Simulation summary

DFT (r2SCAN) run on AgCa2Rh [P4/mmm, #123] finished: optical dielectric constant (real part, 633 nm) = -12, ε2 at 633 nm = 9.5
DFT (r2SCAN) run on Au2La4N [I4/mmm, #139] finished: optical dielectric constant (real part, 633 nm) = -2.0, ε2 at 633 nm = 18
DFT (r2SCAN) run on Hf2MoV3 [R-3m, #166] finished: optical dielectric constant (real part, 633 nm) = 6.9, ε2 at 633 nm = 36
DFT (r2SCAN) run on CdPdPr [P-62m, #189] finished: optical dielectric constant (real part, 633 nm) = -3.7, ε2 at 633 nm = 16
DFT (r2SCAN) run on B2LuOs [Pnma, #62] finished: optical dielectric constant (real part, 633 nm) = 12, ε2 at 633 nm = 21
DFT (r2SCAN) run on CS2Y3 [Immm, #71] finished: optical dielectric constant (real part, 633 nm) = 5.6, ε2 at 633 nm = 3.3
DFT (r2SCAN) run on Ag3MgSc4 [Pmmm, #47] finished: optical dielectric constant (real part, 633 nm) = -2.7, ε2 at 633 nm = 10
DFT (r2SCAN) run on Ge4Ni3Pd [Pm, #6] finished: optical dielectric constant (real part, 633 nm) = 1.5, ε2 at 633 nm = 24
DFT (r2SCAN) run on AlPt4Si [P4/mmm, #123] finished: optical dielectric constant (real part, 633 nm) = -8.7, ε2 at 633 nm = 25
DFT (r2SCAN) run on C2Hf4Sb [Cmcm, #63] finished: optical dielectric constant (real part, 633 nm) = 1.3, ε2 at 633 nm = 16
DFT (r2SCAN) run on InGa4Bi [F-43m] finished: optical dielectric constant (real part, 633 nm) = -52, ε2 at 633 nm = 20
DFT (r2SCAN) run on Nb3O10Sr4 [I4/mmm, #139] finished: optical dielectric constant (real part, 633 nm) = -0.53, ε2 at 633 nm = 0.25
DFT (r2SCAN) run on Zr2Ag [P4/nmm] finished: optical dielectric constant (real part, 633 nm) = 1.1, ε2 at 633 nm = 18
DFT (r2SCAN) run on InTi3S6 [R-3] finished: optical dielectric constant (real part, 633 nm) = 5.7, ε2 at 633 nm = 10
DFT (r2SCAN) run on Au6Cu6Sc [Immm, #71] finished: optical dielectric constant (real part, 633 nm) = -8.0, ε2 at 633 nm = 14
DFT (r2SCAN) run on Ti2V4Si3C3 [C2/c] finished: optical dielectric constant (real part, 633 nm) = 5.3, ε2 at 633 nm = 17
DFT (r2SCAN) run on Ca3Ge4Ru4 [I-43m, #217] finished: optical dielectric constant (real part, 633 nm) = 1.2, ε2 at 633 nm = 11
DFT (r2SCAN) run on nickel finished: optical dielectric constant (real part, 633 nm) = -13, ε2 at 633 nm = 23
DFT (r2SCAN) run on PdCu8 [I4/mmm] finished: optical dielectric constant (real part, 633 nm) = -12, ε2 at 633 nm = 12
DFT (r2SCAN) run on AgCaZn [Pnma, #62] finished: optical dielectric constant (real part, 633 nm) = -13, ε2 at 633 nm = 16
r²SCAN+rVV10 run on Pd2Te6Ti [C2/m, #12] finished: optical dielectric constant (real part, 633 nm) = 2.3, ε2 at 633 nm = 21
DFT (r2SCAN) run on TiCo4Pt [F-43m] finished: optical dielectric constant (real part, 633 nm) = -6.0, ε2 at 633 nm = 23
r²SCAN+rVV10 run on La2SbS [R-3m] finished: optical dielectric constant (real part, 633 nm) = 5.9, ε2 at 633 nm = 5.3
DFT (r2SCAN) run on CeIr5 [P6/mmm, #191] finished: optical dielectric constant (real part, 633 nm) = -17, ε2 at 633 nm = 25
DFT (r2SCAN) run on CaAl3 [Pmmn] finished: optical dielectric constant (real part, 633 nm) = -6.8, ε2 at 633 nm = 28
DFT (r2SCAN) run on Y4TeSe2S [P2/m] finished: optical dielectric constant (real part, 633 nm) = -6.1, ε2 at 633 nm = 8.4
DFT (r2SCAN) run on Co3Ni [Pmm2, #25] finished: optical dielectric constant (real part, 633 nm) = -9.5, ε2 at 633 nm = 35
DFT (r2SCAN) run on AgGa3Y2Zn4 [P-4m2, #115] finished: optical dielectric constant (real part, 633 nm) = -0.95, ε2 at 633 nm = 16
DFT (r2SCAN) run on Ag2Au8Ta [Immm, #71] finished: optical dielectric constant (real part, 633 nm) = -2.3, ε2 at 633 nm = 28
DFT (r2SCAN) run on BaCu2Si3 [Cmcm, #63] finished: optical dielectric constant (real part, 633 nm) = 2.1, ε2 at 633 nm = 17
DFT (r2SCAN) run on BaPd12Ge6 [R-3m] finished: optical dielectric constant (real part, 633 nm) = 0.74, ε2 at 633 nm = 19
DFT (r2SCAN) run on BDy5Si3 [P63/mcm, #193] finished: optical dielectric constant (real part, 633 nm) = 3.3, ε2 at 633 nm = 15